DFT results

Within r2SCAN+rVV10, Cr1 Se3 Si1 in P312 is found to have a crystal density of 4.88 g/cm³, an energy relative to competing phases of 181 meV/atom, a cohesion energy of 3.82 eV atom⁻¹ and a density of states at the Fermi energy of 0.38 per eV per atom.
Ba4 K1 S12 Ta3 in P1 was studied in r2SCAN+rVV10, where its crystal density equals 4.09 g/cm³, its energy relative to competing phases equals 48 meV/atom and its cohesion energy equals 5.33 eV atom⁻¹.
Within r2SCAN+rVV10, O2 Se1 in P2_12_12_1 is found to have a crystal density of 4.29 g/cm³ and a cohesion energy of 3.53 eV atom⁻¹. When O2 Se1 (selenolite, P42/mbc) is measured, the density is 4.16 g/cm³ (calculated from X-ray cell).
Within r2SCAN, MgCdS2 in Pna21 is found to have a crystal density of 3.48 g/cm³, an energy relative to competing phases of 11 meV/atom and a cohesion energy of 3.40 eV atom⁻¹.
I6 Mg1 Se1 in P312 was studied in optB86b-vdW, where its crystal density equals 4.83 g/cm³ and its energy relative to competing phases equals 39 meV/atom.
Within PBEsol, As4 Pd1 Ru1 in Fdd2 is found to have a crystal density of 8.02 g/cm³.
Within r2SCAN, La1 Nb1 O4 in P2_1/c is found to have a crystal density of 5.95 g/cm³, an energy relative to competing phases of 27 meV/atom and a cohesion energy of 7.02 eV atom⁻¹. Measurements on La1 Nb1 O4 (monoclinic, C2/c) find a density of 5.906 g/cm³ (powder, X-ray density, XRD unit cell).
Within r2SCAN+rVV10, F8 I2 Pb5 in R3m is found to have a crystal density of 8.03 g/cm³, an energy relative to competing phases of 48 meV/atom and a cohesion energy of 3.89 eV atom⁻¹.